DFT results

Calculations on a platinum dopant on a tungsten site in WAs2 (C2/m, #12) (Pt doping level: 8.33%) with PBEsol yield an electronic DOS in a window of about ±0.4 eV centered on the Fermi energy of 0.404 states/eV per atom.
With HSE12s, we obtain for FrMnBr3(10-10) surface (P63/mmc, #194) (d_slab = 6.6 Å) (remark: not the ground state) an electron affinity (EA) of 1.49 eV.
With PBEsol, we obtain for a neutral silicon-on-iron antisite in MnFeSi2 (P21, #4) (32-site supercell) an electronic DOS in a window of about ±0.4 eV centered on the Fermi energy of 0.761 states/eV per atom, a spin polarization P close to the Fermi level of -12.92 %, a total magnetization of the cell of 5.354 μ_B and a maximum local spin moment of 0.839 μ_B.
Calculations on Al4HfZr2C6(10-11) surface (R-3m, #166) (d_slab = 8.6 Å) with r2SCAN yield a work function φ of 4.05 eV.
Calculations on Ir2NiGe4(001) surface (C2/m, #12) (d_slab = 11.1 Å) with r2SCAN+rVV10 yield a work function φ of 4.83 eV.
Calculations on MoCu(110) surface (P4/mmm, #123) (d_slab = 9.1 Å) with MS1 yield a surface energy of 2.58 J m⁻².
Calculations on PtCoCu2 (I-4m2) with PBEsol yield a bulk modulus B0 of 209 GPa.
Calculations on Co2AgCu(11-20) surface (R3m, #160) (d_slab = 3.9 Å) with PBEsol yield a surface energy of 1.87 J m⁻².
Calculations on SrRhZn(100) surface (P4/nmm, #129) (d_slab = 6.7 Å) with AM05 (remark: doubtful: it includes the strain energy of another functional's geometry) yield a surface energy of 1.08 J m⁻².
With SOGGA, we obtain for HfZr2TiC2N2 (C2/m, #12) an electronic DOS in a window of about ±0.4 eV centered on the Fermi energy of 0.312 states/eV per atom.
With SOGGA, we obtain for Zr2CoGe(001) surface (P21/m, #11) (d_slab = 20.6 Å) (remark: doubtful: it includes the strain energy of another functional's geometry) a surface energy of 1.97 J m⁻².
Calculations on Pb4Sn4Se2Te3S3 (Pm, #6) with sX-LDA (remark: doubtful: the gap is so narrow that the bands may be crossed or inverted) yield a theoretical bandgap energy of 0.13 eV.
Calculations on InGa3Al2As6 (C2, #5) with LDA yield a theoretical lowest direct band-gap energy E_dir of 0.579 eV.
Calculations on MgHfTiO5 (Cmc21, #36) with PBEsol (remark: doubtful) yield an average electron effective mass of 2.41 m_e.
Calculations on a hafnium dopant on a niobium site in Nb2Zn3Ga (R-3m, #166) (substitution level 1/8) with PBEsol yield an electronic DOS in a window of about ±0.4 eV centered on the Fermi energy of 0.475 states/eV per atom.
Calculations on Ag7In6(10-11) surface (R-3m, #166) (d_slab = 4.8 Å) with r2SCAN yield an electronic DOS in a window of about ±0.2 eV centered on the Fermi energy of 0.461 states/eV per atom.
Calculations on YbRu2Ge2(100) surface (I4/mmm, #139) (d_slab = 6.3 Å) with r2SCAN+SOC (remark: doubtful: the average over energy may be far from the value at the Fermi level itself, and can even change the other way) yield an electronic DOS in a window of about ±0.2 eV centered on the Fermi energy of 2.611 states/eV per atom.
With r2SCAN+SOC, we obtain for a neutral germanium monovacancy in Y6Ge2Se3S (P-1, #2) (36-atom supercell, elemental reference states) (remark: doubtful: it includes the strain energy of another functional's geometry) a defect formation enthalpy ΔHf of 2.99 eV.
With r2SCAN+rVV10, we obtain for Mg5Ni (P4/mmm) a volume per atom of 19.3 Å^3/atom.
Calculations on a palladium dopant on a molybdenum site in 2H-MoS2 (substitution level 1/18) with B3LYP (remark: doubtful) yield a theoretical largest eigenvalue gap in the neighborhood of the Fermi level of 0.528 eV and a theoretical highest occupied to lowest unoccupied eigenvalue gap of 0.528 eV.
Calculations on Ag8Sn3(100) surface (C2/m, #12) (d_slab = 9.1 Å) with PBEsol yield a work function φ of 4.34 eV.
With r2SCAN, we obtain for Ta5Al6 (Cmmm, #65) a volume per atom of 16.4 Å^3/atom.
Calculations on KVCl6(110) surface (F-43m, #216) (d_slab = 10.2 Å) with HSE06 yield an ionization energy of 8.12 eV.
Calculations on Si substituting for As in YFe4As2 (P42/mnm) (1 in 8) with PBEsol (remark: doubtful) yield a total magnetization of the cell of 10.63 μ_B.